Calculated properties

A neutral Br monovacancy in tetragonal ordered LiCl0.5Br0.5 in #115 (32-atom cell) was studied in r2SCAN, where its net μ_spin per cell equals 0.999 Bohr magnetons and its maximum local spin moment equals 0.007 Bohr magnetons.
Within PBEsol, a Fe substitutional on Mg in NiAs-type magnesium telluride in #194 (1 in 36) is found to have a net μ_spin per cell of 4 Bohr magnetons and a maximum local spin moment of 3.317 Bohr magnetons.